Calculated properties

r²SCAN predicts that an O atom (bonded to 1 In and 2 Zn; 3.36 Å from the defect) at an O vacancy (charge 0; the missing O was bonded to 1 In and 2 Zn; nearest metals In at 2.0 Å, Zn at 2.2 Å, Zn at 2.6 Å, Ga at 3.1 Å and Ga at 3.3 Å) in reduced-density amorphous InGaZnO4 (ρ = 4.75 g cm⁻³) (remark: such values missed their lab check; a learned potential made the glass; includes a lasting rearrangement of the glass) has a ¹⁷O quadrupole coupling C_Q (eQV_zz/h) of 4.11 MHz and an EFG tensor asymmetry of 0.35.